First-principles data

We ran PET-MAD-S 1.6 (machine-learned potential) on Ag9Pt [Pmmm] and found that its bulk modulus B0 is 93 GPa. When Ir2 Nb5 Ti1 [#115] is calculated with SevenNet-l3i5 (machine-learned potential), the bulk modulus B0 is 217 GPa. When Au1 Cu1 Pt1 Sc1 [#47] (constrained to the ScPtNiCu lattice) is calculated with GGA-PBEsol, the bulk modulus B0 is 289 GPa. We ran SevenNet-0 (machine-learned potential) on Au5 Fe1 Pt1 Ru1 [#25] (remark: doubtful: it relaxed to a cell whose proportions differ from the given one's by over 8%) and found that its bulk modulus B0 is 135 GPa. We ran r2SCAN meta-GGA on Cu1 Ir3 N1 [#221] and found that its bulk modulus B0 is 280 GPa. We ran PET-MAD-S 1.6 (machine-learned potential) on N1 Nb1 O2 Sr1 [#123] and found that its bulk modulus B0 is 177 GPa. When Co3 Cu7 [#12] is calculated with EAM (force field), the bulk modulus B0 is 127 GPa. When Al1 Ga1 N4 Y2 [#12] is calculated with r2SCAN meta-GGA, the bulk modulus B0 is 196 GPa. When Sr4RhAg3 [R-3m] is calculated with GGA-PBEsol, the bulk modulus B0 is 38 GPa. When Pt1 Sn1 Te4 [#74] is calculated with PET-OMat-S (machine-learned potential), the bulk modulus B0 is 26 GPa. When Pt3Ni2Al [Cmmm] is calculated with EAM (force field), the bulk modulus B0 is 202 GPa. We ran SevenNet-0 (machine-learned potential) on Ag1 Ba2 Ga1 O4 [#123] (constrained to the Ba2ScAgO4 lattice) and found that its bulk modulus B0 is 63 GPa. When Au2 Ga2 Pb1 [#194] is calculated with r2SCAN meta-GGA, the bulk modulus B0 is 75 GPa. We ran r2SCAN meta-GGA on NbRu5Ge4 [P4/mmm] and found that its bulk modulus B0 is 242 GPa. We ran PET-OMAD-S (machine-learned potential) on Ag6 Bi1 P1 S6 [#146] and found that its bulk modulus B0 is 39 GPa. We ran r2SCAN meta-GGA on Ta2Ni2AlIn [P-4m2] and found that its bulk modulus B0 is 167 GPa. When KLaO2 [P63/mmc] (at 10 GPa) is calculated with HSE06 hybrid DFT, the bulk modulus B0 is 113 GPa. When C2 Mg1 Ni1 O6 [#148] is calculated with GGA-PBEsol, the bulk modulus B0 is 128 GPa. We ran rVV10 on Pb2 Po2 S3 Sc2 [#164] and found that its bulk modulus B0 is 38 GPa. We ran optB86b-vdW on Ca3 Hg1 O1 [#221] and found that its bulk modulus B0 is 55 GPa. We ran MACE-MPA-0 (machine-learned potential) on Ag1 Al1 Co2 [#123] and found that its bulk modulus B0 is 136 GPa. When simple cubic tin is calculated with GGA-PBEsol, the bulk modulus B0 is 54 GPa. In the lab, Sn (I41/amd) shows a bulk modulus of 53 GPa. We ran PET-OMAD-S (machine-learned potential) on Pt3AgCd2 [P4/mmm] and found that its bulk modulus B0 is 165 GPa. We ran r2SCAN meta-GGA on NaCl-type indium phosphide (at 1 GPa) and found that its bulk modulus B0 is 89 GPa. Measurements on InP (6-coordinate, Fm-3m) find a bulk modulus of 130 GPa (high-pressure phase). We ran PET-OMat-S (machine-learned potential) on BaTeWO6 [P3] and found that its bulk modulus B0 is 51 GPa. We ran DFT-LDA on Co1 Fe4 Ni1 Pd2 [#139] and found that its bulk modulus B0 is 212 GPa. When Fe5 Ni3 Pd1 Pt1 [#99] is calculated with PET-OMat-S (machine-learned potential), the bulk modulus B0 is 140 GPa. When Nb1 Pb6 V2 [#21] is calculated with PET-OMat-S (machine-learned potential), the bulk modulus B0 is 40 GPa. When Pt6 Y1 Zr1 [#123] is calculated with GGA-PBEsol, the bulk modulus B0 is 220 GPa. We ran r2SCAN meta-GGA on GdF3 [P63/m] and found that its bulk modulus B0 is 70 GPa. We ran MACE-MPA-0 (machine-learned potential) on MgSc2CSn [P4/mmm] and found that its bulk modulus B0 is 89 GPa. We ran GGA-PBEsol on Cs1 H1 P1 [#1] and found that its bulk modulus B0 is 10 GPa.